First-principles data

At the r2SCAN level, Cu2MgSnSe4 (space group I-42m) shows a splitting of the top two valence bands of 0.00 eV.

At the r2SCAN level, orthorhombic Ga3Pd2Y (space group Cmcm, no. 63) shows a minimum palladium–gallium bond distance d_min of 2.50 angstrom, a Ga–Ga nearest-neighbor distance of 2.52 angstrom and a minimum yttrium–gallium bond distance d_min of 2.97 angstrom.